Simulation summary

gas-phase silylation Ni(dmap)2 + SiH2Cl2 → Ni(SiHCl2)(dmap) + Hdmap, Hdmap: 1-dimethylamino-2-propanol, dmap: 1-dimethylamino-2-propoxide by ωB97X-D3(BJ) → Ni-O distance (reacting bond in the first reactant) 1.84 Å, Ni-O Mayer bond order (reacting bond in the first reactant) 1.19, Hirshfeld charge on the Ni in the first reactant 0.17 e, H-Si distance (reacting bond in the second reactant) 1.47 Å, H-Si Mayer bond order (reacting bond in the second reactant) 0.94